Relaxed structures from a DFT study of one He atom in amorphous Na2Si2O5

They can include metastable forms, forms that only their symmetry keeps from distorting, and reference structures, such as a clean host or a free molecule. Many lattices were held, and may come from another functional. Learned potentials proposed many of the starting structures, and made any amorphous part.

A cell of the film with one added He (1 He, 24 Na, 60 O and 24 Si atoms), relaxed in r2SCAN+rVV10:
109
Lattice="11.727 -0.1606 0.0429 -0.1636 11.0935 -0.3904 0.0427 -0.3998 11.1736" pbc="T T T"
Si 5.981 8.565 -0.155
O 5.528 1.435 0.007
O 4.441 8.361 0.233
Na 0.082 10.563 0.423
O 6.364 5.506 0.552
Na 0.766 6.98 0.654
Na 9.607 7.528 0.96
O 6.948 8.426 1.167
O 1.07 1.62 1.343
Na 10.9 2.702 1.287
Na 7.78 3.792 1.479
Na 2.091 4.522 1.457
Si 3.67 8.039 1.637
Si 5.265 1.623 1.698
O 2.801 6.728 1.656
O 3.636 1.285 1.782
O 11.64 4.856 1.819
O 5.558 3.168 1.939
O 11.413 8.56 1.87
O 2.874 9.43 1.978
Na 4.852 5.362 2.089
O 6.177 0.597 2.47
Si 2.176 1.588 2.481
O 9.429 6.076 2.757
O 4.872 7.939 2.765
Si 6.485 8.219 2.761
Na 8.237 0.12 3.083
O 9.234 2.189 3.068
Si 10.933 5.419 3.102
O 2.277 2.994 3.304
O 6.954 6.714 3.297
Si 11.517 8.32 3.442
Si 2.344 10.01 3.381
O 1.842 0.362 3.538
O 7.004 9.388 3.675
O -0.016 6.837 3.772
Si 8.273 5.992 3.937
O 7.965 4.349 3.985
O 1.275 8.99 4.038
O 4.043 4.848 4.058
Si 9.24 3.266 4.209
Na 5.961 3.383 4.187
O 10.552 4.277 4.261
O 10.458 8.989 4.416
Na 5.601 0.155 4.503
Si 3.28 3.525 4.539
O 3.497 10.164 4.517
Na 2.236 6.585 4.584
Na 5.231 6.428 5.02
O 4.202 2.314 5.051
Na 8.468 8.901 5.225
O 8.642 6.556 5.359
Na 0.121 10.423 5.621
O 2.233 4.061 5.693
O 9.072 2.721 5.764
He 1.695 1.346 5.861
O 3.913 7.917 5.957
Si 3.851 9.481 5.972
Na 10.714 7.391 6.175
O 5.238 10.347 6.295
O 7.646 0.607 6.57
O 0.549 5.934 6.629
Na 10.07 4.845 6.673
Si 1.318 4.589 6.892
Na 3.892 1.377 7.034
Si 8.169 2.105 6.974
O 5.606 5.43 6.996
O 6.835 3.02 7.088
O 2.783 10.155 7.051
Si 6.669 10.552 7.065
O 0.294 3.321 7.22
Na 7.349 6.928 7.299
O 7.516 9.246 7.267
O 11.381 9.054 7.589
Si 5.915 4.144 7.845
O 0.138 0.686 7.863
Na 3.876 6.663 7.866
O 9.429 6.648 8.087
O 2.316 4.771 8.237
O 9.051 2.026 8.336
Si 0.554 2.173 8.331
O 4.557 3.317 8.369
Na 0.697 7.314 8.46
O 2.183 2.192 8.631
Na 9.26 8.764 8.607
Si 11.536 10.298 8.569
Si 2.655 9.704 8.658
O 6.449 0.254 8.863
O 2.7 8.169 8.904
O 9.99 4.347 9.002
Si 3.062 3.564 9.06
O 6.758 4.52 9.2
O 1.315 10.453 9.282
Si 9.867 5.933 9.443
O 3.873 10.584 9.373
Si 9.818 2.857 9.584
O 11.395 2.329 9.691
O 10.403 10.444 9.69
O 6.45 7.086 9.872
Si 5.564 -0.203 10.161
O 11.091 6.575 10.22
Na 8.567 0.418 10.333
Si 7.043 5.614 10.395
O 6.247 9.639 10.369
O 3.165 3.612 10.625
O 8.63 5.891 10.553
Na 2.583 1.196 10.807
O 9.09 2.55 10.947
Na 5.397 3.295 10.87

A cell of the film with one added He (1 He, 24 Na, 60 O and 24 Si atoms), relaxed in r2SCAN+rVV10:
109
Lattice="11.727 -0.1606 0.0429 -0.1636 11.0935 -0.3904 0.0427 -0.3998 11.1736" pbc="T T T"
Si 6.003 8.592 -0.179
O 5.516 1.465 0.02
O 4.461 8.399 0.217
Na 0.065 10.613 0.434
O 6.299 5.539 0.502
Na 0.743 7.051 0.661
Na 9.587 7.574 0.97
O 6.976 8.446 1.138
Na 10.914 2.749 1.316
O 1.069 1.648 1.358
Na 7.79 3.846 1.437
Na 2.097 4.602 1.403
Si 3.691 8.14 1.633
Si 5.269 1.674 1.71
O 2.785 6.85 1.707
O 3.636 1.371 1.801
O 11.648 4.921 1.819
O 5.587 3.213 1.944
O 11.386 8.614 1.885
O 2.927 9.554 1.966
Na 4.886 5.412 2.082
O 6.17 0.638 2.485
Si 2.175 1.674 2.498
Si 6.524 8.242 2.731
O 9.443 6.139 2.784
O 4.9 8.034 2.754
Na 8.272 0.17 3.023
O 9.251 2.231 3.053
Si 10.948 5.472 3.113
O 2.251 3.11 3.267
O 6.951 6.725 3.254
Si 2.375 10.107 3.378
Si 11.533 8.367 3.453
O 1.878 0.47 3.595
O 7.093 9.396 3.635
O 0.02 6.882 3.778
Si 8.264 6.023 3.935
O 7.959 4.38 3.975
O 4.054 4.938 4.006
O 1.306 9.06 3.984
Si 9.246 3.307 4.194
Na 5.896 3.399 4.241
Na 2.359 6.634 4.235
O 10.551 4.323 4.256
Na 5.729 -0.021 4.467
Si 3.182 3.701 4.534
O 10.496 9.008 4.466
O 3.524 10.223 4.525
Na 5.29 6.447 5.009
O 4.02 2.515 5.194
Na 8.498 8.953 5.254
O 8.579 6.597 5.368
O 2.06 4.458 5.494
O 9.076 2.762 5.748
Na 0.184 10.4 5.654
O 4.04 7.977 5.937
Si 3.895 9.531 5.974
Na 10.66 7.405 6.225
He 1.461 7.963 6.21
O 5.257 10.435 6.302
O 7.678 0.639 6.574
Na 9.862 4.928 6.705
Si 1.203 4.628 6.845
O 0.263 5.877 6.848
Na 3.903 1.38 7.041
Si 8.185 2.145 6.962
O 5.589 5.442 6.978
O 6.837 3.043 7.061
O 0.388 3.201 7.07
O 2.801 10.157 7.053
Si 6.686 10.612 7.084
Na 7.261 7.01 7.338
O 7.517 9.298 7.288
O 11.357 9.042 7.635
Si 5.914 4.163 7.828
Na 3.811 6.646 7.758
O 0.176 0.65 7.854
O 2.306 4.741 8.124
O 9.297 6.687 8.153
Si 0.603 2.146 8.267
O 9.068 2.084 8.321
O 4.574 3.335 8.38
Na 0.682 7.331 8.519
O 2.222 2.171 8.615
Si 11.547 10.296 8.591
Na 9.243 8.801 8.662
Si 2.675 9.703 8.662
O 6.463 0.313 8.879
O 2.716 8.164 8.886
Si 3.052 3.581 9.008
O 10.035 4.397 9.002
O 6.78 4.548 9.166
O 1.333 10.441 9.295
O 3.893 10.587 9.373
Si 9.835 5.969 9.469
O 11.444 2.365 9.61
Si 9.871 2.899 9.56
O 10.423 10.488 9.712
O 6.487 7.123 9.848
Si 5.576 -0.169 10.17
O 11.037 6.661 10.242
Na 8.601 0.474 10.299
Si 7.039 5.632 10.372
O 6.273 9.677 10.367
O 3.12 3.681 10.575
O 8.625 5.845 10.61
Na 2.572 1.228 10.808
Na 5.347 3.321 10.845
O 9.164 2.578 10.933

A cell of the film with one added He (1 He, 24 Na, 60 O and 24 Si atoms), relaxed in r2SCAN+rVV10:
109
Lattice="11.9785 -0.1079 0.102 -0.11 11.6642 -0.7578 0.1004 -0.7561 10.7014" pbc="T T T"
O 2.893 7.897 -0.361
O 4.651 5.929 -0.333
O 9.956 9.931 -0.253
Na 1.351 10.47 -0.29
Si 8.431 9.39 -0.157
O 7.426 10.691 -0.054
Si 4.412 7.491 0.015
O 4.047 1.731 0.567
O 2.163 4.278 0.929
O 9.776 6.287 0.899
O 10.519 0.948 0.972
Na 4.355 3.996 1.006
O 8.197 8.5 1.161
Na 0.33 2.743 1.309
Na 11.839 7.574 1.254
Na 8.745 2.409 1.412
O 1.67 0.901 1.451
O 7.023 6.24 1.5
Si 8.525 6.911 1.627
O 4.74 7.668 1.61
O 0.541 9.801 1.698
Si 3.157 1.198 1.851
Na 6.226 9.67 1.882
Si 5.68 6.504 2.395
O 3.939 -0.121 2.506
Na 11.749 0.459 2.73
O 4.808 5.253 2.785
Na 10.689 4.92 2.88
O 3.385 2.36 3.027
O 8.316 3.889 3.021
Na 2.386 4.925 2.974
O 0.634 6.378 3.081
O 8.808 7.084 3.242
Si 0.887 9.976 3.215
Si 3.843 11.02 3.311
He 8.089 0.015 3.509
O 11.919 2.828 3.6
Na 5.921 3.465 3.622
O 2.495 10.086 3.593
O 6.166 7.376 3.709
O 5.107 10.178 3.709
Na 3.908 8.234 4.083
O 0.266 8.792 4.179
Si 0.576 7.185 4.433
Si 7.658 7.158 4.44
O 0.33 -0.308 4.586
Si 8.346 4.191 4.584
Si 3.359 2.242 4.678
Na 10.062 8.771 4.892
O 3.773 0.681 5.045
Si 0.315 2.864 5.03
O 7.546 5.622 5.01
O 9.89 4.497 5.057
O 9.808 11.138 5.223
O 1.877 2.416 5.304
O 4.34 3.309 5.302
O 2.002 7.211 5.27
O 7.961 8.366 5.376
O 7.617 3.103 5.5
O 11.373 6.599 5.566
O 0.259 4.265 5.895
Si 11.394 0.015 5.984
O 11.405 1.656 6.005
Na 5.953 9.193 5.974
Na 5.494 5.436 6.133
Si 10.917 5.127 6.163
Na 2.69 10.935 6.172
Na 8.879 1.457 6.397
O 3.721 8.845 6.356
Na 5.851 2.306 6.672
Si 2.419 8.001 6.67
Na 8.614 9.911 6.822
O 10.593 8.973 7.107
O 0.317 -0.406 7.184
O 1.275 9.032 7.236
Na 3.012 3.906 7.266
O 6.129 7.299 7.329
Si 11.876 9.783 7.44
Na 8.253 4.17 7.59
O 10.292 5.188 7.612
O 2.551 6.83 7.792
O 5.195 4.102 7.921
O 6.649 10.34 8.082
O 7.64 1.991 8.196
Na 4.587 9.466 8.418
Na 10.504 7.251 8.486
Si 6.73 7.107 8.751
O 5.179 1.215 8.872
Na 0.828 0.948 9.027
O 11.767 10.463 8.972
O 7.05 5.526 9.145
O 3.046 -0.368 9.173
O 2.128 4.795 9.233
O 8.167 7.829 9.175
O 2.825 2.296 9.319
Si 5.802 4.465 9.321
Si 1.923 6.414 9.255
Si 6.642 1.767 9.391
O 9.215 -0.687 9.599
Si 3.755 0.964 9.649
O 0.453 6.863 9.602
Na 11.007 4.665 9.723
O 0.316 2.94 9.906
O 5.607 7.645 9.909
Si 10.381 10.702 9.851
Si 7.615 -0.762 10.031
Si 1.825 3.423 10.117
O 6.312 3.169 10.204
O 7.207 0.741 10.568

A cell of the film with one added He (1 He, 24 Na, 60 O and 24 Si atoms), relaxed in r2SCAN+rVV10:
109
Lattice="11.9785 -0.1079 0.102 -0.11 11.6642 -0.7578 0.1004 -0.7561 10.7014" pbc="T T T"
O 2.891 7.892 -0.362
O 4.652 5.926 -0.33
O 9.957 9.93 -0.255
Na 1.357 10.496 -0.297
Si 8.432 9.388 -0.157
O 7.427 10.689 -0.051
Si 4.41 7.488 0.016
O 4.044 1.732 0.571
O 2.168 4.272 0.929
O 9.773 6.282 0.898
O 10.514 0.949 0.972
Na 4.362 3.994 1.011
O 8.199 8.498 1.161
Na 0.333 2.738 1.307
Na 11.823 7.586 1.253
Na 8.739 2.423 1.402
O 1.669 0.905 1.463
O 7.02 6.241 1.5
Si 8.524 6.908 1.628
O 4.736 7.667 1.611
O 0.544 9.809 1.693
Si 3.157 1.201 1.858
Na 6.233 9.678 1.882
Si 5.679 6.506 2.397
O 3.939 -0.118 2.51
Na 11.739 0.459 2.732
O 4.809 5.255 2.791
Na 10.689 4.917 2.88
O 3.39 2.363 3.032
O 8.311 3.894 3.021
Na 2.386 4.93 2.97
He 7.033 0.868 3.143
O 0.633 6.379 3.078
O 8.808 7.085 3.242
Si 0.887 9.978 3.211
Si 3.843 11.02 3.314
O 11.917 2.828 3.598
Na 5.919 3.464 3.631
O 2.493 10.087 3.596
O 6.167 7.38 3.71
O 5.106 10.177 3.708
Na 3.904 8.233 4.083
O 0.262 8.793 4.172
Si 0.573 7.187 4.43
Si 7.658 7.16 4.44
O 0.329 -0.307 4.583
Si 8.342 4.194 4.584
Si 3.358 2.242 4.683
Na 10.061 8.776 4.891
O 3.775 0.681 5.049
Si 0.313 2.864 5.029
O 7.545 5.625 5.012
O 9.888 4.497 5.056
O 9.804 11.139 5.211
O 1.874 2.411 5.304
O 4.336 3.309 5.311
O 1.998 7.214 5.269
O 7.961 8.367 5.377
O 7.613 3.106 5.499
O 11.371 6.6 5.564
O 0.259 4.266 5.892
Si 11.39 0.016 5.979
O 11.401 1.657 6.003
Na 5.95 9.184 5.981
Na 5.494 5.434 6.136
Si 10.916 5.127 6.161
Na 2.691 10.934 6.179
Na 8.867 1.45 6.382
O 3.719 8.843 6.361
Na 5.85 2.305 6.675
Si 2.414 8.001 6.671
Na 8.611 9.917 6.819
O 10.588 8.974 7.107
O 0.311 -0.407 7.179
O 1.27 9.034 7.233
Na 3.017 3.898 7.276
O 6.129 7.293 7.332
Si 11.871 9.785 7.438
Na 8.256 4.165 7.591
O 10.293 5.187 7.611
O 2.543 6.829 7.792
O 5.198 4.099 7.924
O 6.645 10.334 8.086
O 7.635 1.983 8.193
Na 4.584 9.457 8.425
Na 10.499 7.249 8.478
Si 6.73 7.103 8.753
O 5.174 1.211 8.874
Na 0.821 0.956 9.009
O 11.764 10.468 8.968
O 7.053 5.523 9.148
O 3.041 -0.374 9.183
O 2.128 4.792 9.233
O 8.167 7.827 9.176
O 2.82 2.292 9.317
Si 5.804 4.463 9.324
Si 1.918 6.411 9.256
Si 6.639 1.761 9.39
O 9.212 -0.689 9.598
O 0.447 6.856 9.602
Si 3.75 0.961 9.653
Na 11.007 4.668 9.726
Si 10.378 10.703 9.849
O 0.314 2.94 9.91
O 5.606 7.641 9.909
Si 7.612 -0.765 10.033
Si 1.825 3.42 10.119
O 6.314 3.164 10.204
O 7.203 0.738 10.569

A cell of the film with one added He (1 He, 24 Na, 60 O and 24 Si atoms), relaxed in r2SCAN+rVV10:
109
Lattice="11.9785 -0.1079 0.102 -0.11 11.6642 -0.7578 0.1004 -0.7561 10.7014" pbc="T T T"
O 2.896 7.9 -0.359
O 4.654 5.929 -0.33
Na 1.352 10.474 -0.29
Si 8.429 9.391 -0.152
O 9.956 9.93 -0.245
Si 4.413 7.49 0.019
O 7.423 10.693 -0.048
O 4.045 1.733 0.569
O 2.184 4.284 0.932
O 9.776 6.29 0.899
O 10.518 0.952 0.967
Na 4.373 3.995 1.012
O 8.194 8.5 1.165
Na 0.337 2.752 1.315
Na 11.834 7.578 1.258
Na 8.753 2.423 1.398
O 1.666 0.906 1.455
O 7.022 6.24 1.502
Si 8.524 6.911 1.629
O 4.739 7.667 1.614
O 0.547 9.802 1.698
Si 3.154 1.2 1.853
Na 6.225 9.677 1.875
Si 5.682 6.504 2.399
O 3.936 -0.118 2.507
Na 11.743 0.465 2.731
O 4.813 5.253 2.793
Na 10.69 4.922 2.882
O 3.385 2.362 3.029
O 8.323 3.897 3.015
Na 2.391 4.926 2.976
O 0.637 6.379 3.08
O 8.809 7.082 3.244
Si 0.89 9.976 3.216
Si 3.844 11.023 3.313
O 11.919 2.843 3.594
Na 5.916 3.46 3.632
O 2.496 10.09 3.599
O 6.168 7.378 3.712
O 5.11 10.182 3.706
Na 3.909 8.237 4.082
O 0.267 8.792 4.178
Si 0.577 7.185 4.433
Si 7.659 7.157 4.442
O 0.328 -0.31 4.585
Si 8.344 4.191 4.579
Si 3.352 2.244 4.679
Na 10.063 8.767 4.894
O 3.776 0.685 5.047
Si 0.31 2.866 5.025
O 7.545 5.621 5.011
O 9.886 4.491 5.064
O 9.804 11.133 5.216
O 1.867 2.406 5.301
O 4.324 3.318 5.305
O 2.002 7.212 5.272
O 7.963 8.362 5.381
O 7.606 3.101 5.483
O 11.373 6.596 5.563
O 0.258 4.262 5.898
Si 11.389 0.017 5.979
O 11.391 1.657 5.986
Na 5.953 9.192 5.977
Na 5.487 5.443 6.131
Si 10.917 5.126 6.165
Na 2.688 10.942 6.18
Na 8.849 1.433 6.37
O 3.721 8.85 6.355
Na 5.838 2.317 6.67
Si 2.418 8.007 6.669
Na 8.614 9.909 6.823
O 10.593 8.975 7.106
O 0.308 -0.395 7.185
O 1.274 9.042 7.228
Na 3 3.914 7.264
O 6.127 7.3 7.332
Si 11.874 9.79 7.438
Na 8.252 4.17 7.575
O 10.294 5.191 7.615
O 2.549 6.84 7.795
O 5.185 4.109 7.919
O 6.645 10.334 8.086
O 7.62 1.988 8.176
Na 4.584 9.46 8.423
Na 10.502 7.257 8.486
He 10.345 1.644 8.583
Si 6.731 7.107 8.752
O 5.17 1.209 8.87
Na 0.826 0.951 9.044
O 11.764 10.462 8.972
O 7.05 5.524 9.14
O 3.034 -0.367 9.182
O 2.134 4.801 9.235
O 8.167 7.829 9.179
O 2.822 2.299 9.32
Si 5.799 4.466 9.317
Si 1.924 6.42 9.259
Si 6.635 1.763 9.38
O 9.211 -0.698 9.601
O 0.454 6.868 9.606
Si 3.748 0.965 9.652
Na 11.009 4.681 9.728
O 0.322 2.955 9.924
O 5.61 7.643 9.913
Si 10.379 10.699 9.852
Si 7.611 -0.765 10.033
Si 1.834 3.432 10.125
O 6.31 3.166 10.194
O 7.208 0.743 10.559

A cell of the film with one added He (1 He, 24 Na, 60 O and 24 Si atoms), relaxed in r2SCAN+rVV10:
109
Lattice="11.9785 -0.1079 0.102 -0.11 11.6642 -0.7578 0.1004 -0.7561 10.7014" pbc="T T T"
O 2.89 7.897 -0.359
O 4.648 5.93 -0.327
O 9.954 9.93 -0.251
Na 1.348 10.47 -0.295
Si 8.427 9.395 -0.149
Si 4.409 7.492 0.02
O 7.425 10.699 -0.049
O 4.044 1.73 0.566
O 2.163 4.279 0.928
O 9.779 6.312 0.901
O 10.514 0.945 0.977
Na 4.353 3.997 1.009
O 8.19 8.514 1.173
Na 0.328 2.741 1.304
Na 11.838 7.577 1.26
O 1.666 0.903 1.449
Na 8.738 2.378 1.453
O 7.024 6.249 1.502
Si 8.525 6.924 1.633
O 4.737 7.672 1.614
O 0.541 9.806 1.698
Si 3.153 1.198 1.849
Na 6.226 9.684 1.885
Si 5.681 6.51 2.397
O 3.932 -0.12 2.507
Na 11.75 0.456 2.728
O 4.809 5.259 2.786
Na 10.686 4.918 2.879
O 3.381 2.362 3.023
O 8.31 3.896 3.024
Na 2.385 4.926 2.974
O 0.632 6.375 3.084
O 8.808 7.089 3.249
Si 0.885 9.977 3.216
Si 3.839 11.023 3.313
O 11.906 2.828 3.595
Na 5.915 3.475 3.626
O 2.491 10.088 3.598
O 6.165 7.384 3.711
O 5.104 10.185 3.711
Na 3.91 8.239 4.088
O 0.262 8.791 4.176
Si 0.574 7.186 4.434
Si 7.655 7.166 4.444
O 0.326 -0.308 4.586
Si 8.338 4.199 4.586
Si 3.351 2.246 4.673
Na 10.063 8.766 4.901
O 3.766 0.686 5.044
Si 0.305 2.866 5.026
O 7.54 5.63 5.013
O 9.883 4.502 5.061
O 9.801 11.138 5.217
O 1.867 2.418 5.296
O 4.328 3.317 5.297
O 2 7.215 5.272
O 7.959 8.372 5.382
O 7.606 3.112 5.498
O 11.371 6.601 5.568
O 0.253 4.266 5.892
Si 11.387 0.016 5.982
O 11.397 1.658 6.003
Na 5.952 9.198 5.984
Na 5.489 5.444 6.134
Si 10.913 5.13 6.165
Na 2.688 10.939 6.177
Na 8.864 1.456 6.379
O 3.718 8.849 6.362
Na 5.835 2.318 6.668
Si 2.415 8.005 6.672
Na 8.613 9.919 6.822
O 10.586 8.973 7.114
O 0.306 -0.405 7.183
O 1.269 9.035 7.234
Na 2.991 3.921 7.25
O 6.129 7.303 7.333
Si 11.87 9.785 7.442
Na 8.255 4.168 7.593
O 10.292 5.19 7.616
O 2.545 6.833 7.794
O 5.173 4.11 7.919
O 6.648 10.335 8.087
O 7.622 1.985 8.18
Na 4.586 9.467 8.426
Na 10.493 7.253 8.496
Si 6.727 7.107 8.755
O 5.17 1.206 8.867
Na 0.823 0.952 9.017
O 11.764 10.466 8.973
O 7.042 5.523 9.14
O 3.036 -0.37 9.178
O 2.127 4.797 9.232
O 8.163 7.826 9.187
O 2.823 2.296 9.318
Si 5.79 4.465 9.317
Si 1.92 6.416 9.257
Si 6.633 1.763 9.381
O 9.214 -0.685 9.6
Si 3.748 0.962 9.649
O 0.45 6.863 9.606
Na 11.031 4.694 9.725
O 0.317 2.944 9.904
O 5.604 7.644 9.912
Si 10.378 10.702 9.852
Si 7.613 -0.759 10.032
Si 1.827 3.424 10.116
He 9.457 2.896 10.219
O 6.301 3.166 10.193
O 7.205 0.746 10.563

A cell of the film with one added He (1 He, 24 Na, 60 O and 24 Si atoms), relaxed in r2SCAN+rVV10:
109
Lattice="11.9785 -0.1079 0.102 -0.11 11.6642 -0.7578 0.1004 -0.7561 10.7014" pbc="T T T"
O 2.897 7.919 -0.375
O 4.658 5.955 -0.349
O 9.963 9.962 -0.262
Na 1.363 10.528 -0.316
Si 8.437 9.423 -0.165
O 7.431 10.726 -0.062
Si 4.413 7.513 0.01
O 4.05 1.756 0.552
O 2.181 4.306 0.909
O 9.772 6.315 0.876
O 10.524 0.983 0.955
Na 4.373 4.021 0.99
O 8.199 8.53 1.149
Na 11.833 7.606 1.241
Na 0.333 2.781 1.293
O 1.666 0.941 1.431
Na 8.752 2.461 1.375
O 7.021 6.272 1.486
Si 8.525 6.938 1.611
O 4.73 7.682 1.609
O 0.554 9.832 1.673
Si 3.154 1.228 1.834
Na 6.196 9.721 1.816
Si 5.682 6.523 2.389
O 3.928 -0.096 2.487
Na 11.752 0.502 2.721
O 4.818 5.267 2.776
Na 10.698 4.948 2.865
He 6.792 1.066 3.033
O 3.382 2.385 3.014
O 8.333 3.925 3.001
Na 2.389 4.926 2.968
O 0.644 6.393 3.064
O 8.81 7.107 3.227
Si 0.888 10.001 3.193
Si 3.842 11.043 3.292
O 11.935 2.857 3.584
Na 5.934 3.483 3.615
O 2.493 10.113 3.582
O 6.167 7.388 3.708
O 5.109 10.199 3.675
Na 3.9 8.253 4.041
O 0.265 8.811 4.149
Si 0.58 7.206 4.412
Si 7.664 7.176 4.429
O 0.325 -0.287 4.565
Si 8.357 4.212 4.566
Si 3.361 2.263 4.664
Na 10.067 8.781 4.892
O 3.782 0.704 5.028
Si 0.32 2.887 5.017
O 9.902 4.511 5.041
O 7.559 5.642 5.004
O 9.807 11.154 5.206
O 1.879 2.43 5.296
O 4.341 3.332 5.286
O 2.002 7.235 5.255
O 7.964 8.38 5.371
O 7.624 3.12 5.472
O 11.376 6.621 5.545
O 0.267 4.287 5.884
Na 5.951 9.213 5.933
Si 11.391 0.036 5.965
O 11.401 1.678 5.982
Si 10.924 5.149 6.147
Na 5.494 5.488 6.118
Na 2.679 10.972 6.148
O 3.721 8.877 6.326
Na 8.877 1.472 6.37
Si 2.421 8.033 6.65
Na 5.852 2.332 6.656
Na 8.615 9.925 6.811
O 10.596 8.994 7.1
O 0.314 -0.381 7.166
Na 3.019 3.935 7.24
O 1.278 9.063 7.215
O 6.111 7.346 7.336
Si 11.877 9.81 7.426
Na 8.256 4.201 7.57
O 10.297 5.214 7.595
O 2.558 6.867 7.778
O 5.204 4.135 7.898
O 6.651 10.365 8.072
O 7.644 2.015 8.174
Na 4.593 9.472 8.39
Na 10.499 7.274 8.478
Si 6.729 7.144 8.749
O 5.184 1.241 8.855
Na 0.833 0.981 9.005
O 11.77 10.493 8.955
O 7.055 5.561 9.128
O 3.051 -0.347 9.157
O 2.143 4.82 9.209
Si 1.93 6.439 9.238
O 8.17 7.864 9.166
O 2.83 2.318 9.299
Si 5.809 4.497 9.3
Si 6.648 1.794 9.37
O 9.219 -0.661 9.584
Si 3.76 0.987 9.632
O 0.456 6.878 9.585
Na 11.021 4.702 9.695
Si 10.385 10.733 9.837
O 0.325 2.974 9.893
O 5.617 7.673 9.922
Si 7.619 -0.733 10.017
Si 1.837 3.451 10.099
O 6.321 3.199 10.18
O 7.213 0.773 10.55

A cell of the film with one added He (1 He, 24 Na, 60 O and 24 Si atoms), relaxed in r2SCAN+rVV10:
109
Lattice="11.9785 -0.1079 0.102 -0.11 11.6642 -0.7578 0.1004 -0.7561 10.7014" pbc="T T T"
O 4.637 5.924 -0.319
O 2.878 7.893 -0.342
Na 1.346 10.481 -0.287
O 9.936 9.924 -0.241
Si 8.409 9.387 -0.14
Si 4.398 7.486 0.029
O 7.408 10.692 -0.035
O 4.026 1.737 0.588
O 2.157 4.285 0.941
O 9.769 6.31 0.917
O 10.494 0.94 0.993
Na 4.349 3.995 1.02
O 8.173 8.505 1.182
Na 0.313 2.755 1.332
Na 11.817 7.599 1.271
O 1.645 0.913 1.459
Na 8.709 2.364 1.461
O 7.012 6.242 1.515
Si 8.513 6.918 1.646
O 4.728 7.666 1.623
O 0.528 9.82 1.712
Si 3.13 1.205 1.869
Na 6.227 9.673 1.924
Si 5.669 6.504 2.409
O 3.906 -0.116 2.525
Na 11.736 0.461 2.741
O 4.797 5.254 2.801
Na 10.669 4.928 2.893
O 3.352 2.365 3.046
O 8.295 3.885 3.036
Na 2.375 4.94 2.981
O 0.617 6.387 3.093
Si 0.871 9.984 3.231
O 8.793 7.091 3.261
Si 3.821 11.027 3.331
O 11.904 2.835 3.62
Na 5.901 3.463 3.64
O 2.478 10.086 3.613
O 6.152 7.384 3.72
O 5.089 10.191 3.727
Na 3.892 8.242 4.09
O 0.242 8.8 4.188
Si 0.553 7.193 4.447
Si 7.64 7.162 4.456
O 0.321 -0.297 4.604
Si 8.323 4.193 4.597
Si 3.334 2.249 4.696
Na 10.037 8.779 4.9
O 7.525 5.625 5.021
O 3.744 0.687 5.065
Si 0.295 2.875 5.052
O 9.867 4.497 5.072
O 9.792 11.141 5.223
O 1.857 2.43 5.333
O 4.323 3.311 5.314
O 1.976 7.217 5.287
O 7.941 8.37 5.393
O 7.591 3.108 5.513
O 11.347 6.605 5.575
O 0.233 4.273 5.918
Si 11.377 0.023 5.997
O 11.383 1.664 6.023
Na 5.936 9.19 5.996
Na 5.474 5.425 6.144
Si 10.89 5.136 6.177
Na 2.66 10.942 6.195
Na 8.863 1.462 6.398
O 3.701 8.852 6.368
Na 5.824 2.29 6.681
Si 2.399 8.009 6.684
Na 8.601 9.924 6.828
O 10.573 8.976 7.119
O 0.291 -0.398 7.201
O 1.255 9.041 7.248
Na 2.994 3.899 7.281
O 6.113 7.287 7.34
Si 11.854 9.789 7.454
Na 8.221 4.166 7.6
O 10.263 5.198 7.626
O 2.535 6.843 7.81
O 5.174 4.095 7.932
O 6.629 10.326 8.099
O 7.603 1.967 8.191
Na 4.568 9.452 8.435
Na 10.484 7.26 8.508
Si 6.713 7.099 8.762
O 5.147 1.203 8.886
O 11.744 10.466 8.986
Na 0.795 0.96 9.05
O 3.016 -0.378 9.207
O 2.115 4.797 9.242
O 7.033 5.518 9.156
O 8.148 7.822 9.194
O 2.799 2.291 9.333
Si 5.784 4.458 9.331
Si 1.909 6.417 9.27
Si 6.614 1.753 9.396
O 9.194 -0.69 9.614
O 0.438 6.864 9.617
Si 3.726 0.958 9.671
Na 11.01 4.696 9.732
O 0.299 2.954 9.928
O 5.589 7.638 9.917
Si 10.359 10.698 9.867
Si 7.593 -0.768 10.045
Si 1.811 3.428 10.132
O 6.295 3.158 10.207
He 9.375 2.921 10.282
O 7.181 0.734 10.578
